Q: What does LAK ΔSCF on r2SCAN geometries give for a Zn atom (neighbours O at 1.85, 1.90 and 1.94 Å; nearest metal Ga at 2.99 Å; 2.65 Å from the defect) at interstitial H (charge +1; as a hydroxyl; nearest metals Ga at 2.4 Å, Zn at 2.5 Å, Zn at 2.7 Å, Zn at 2.7 Å and Zn at 3.2 Å) in amorphous InGaZnO4 of low density (4.75 g/cm³) (remark: not checked against measurements; a learned potential made the glass; without the cell's charged background, about 0.2 eV higher per unit of positive charge)?
A: The ΔE_B(Zn 2p) with respect to the pristine-film Zn average is 0.90 eV.